{"compound": "Ni3Si", "space_group": "Pm-3m", "system": "Ca diffusing by the vacancy mechanism, replacing nickel, with a nickel-site vacancy as its partner", "method": "r2SCAN", "remark": "in the lowest pair an atom of Si has filled the Ni vacancy and left its own site empty", "Bader charge of Ca in the lowest-energy configuration [e]": 1.18, "magnetic moment of the calcium atom in the minimum-energy configuration [μB]": 0, "defect-induced volume change upon relaxation, lowest-energy state [Å^3]": 8.8, "minimum Ca-Ni distance in the ground state [angstrom]": 2.44, "minimum Ca-Si distance in the ground state [angstrom]": 2.96}
{"compound": "one Ca atom on suspended single-layer 1H-WSe2 with a vacancy cluster of one W plus its six nearest-neighbour Se atoms", "system": "in its adsorbed configuration", "method": "r2SCAN+rVV10", "QB(Ca) [e]": 1.49, "Hirshfeld moment on Ca [μB]": 0.00, "total magnetic moment [μB]": 0.0, "shortest Ca–Se distance d_min [angstrom]": 3.23, "shortest Ca–W distance d_min [angstrom]": 3.52}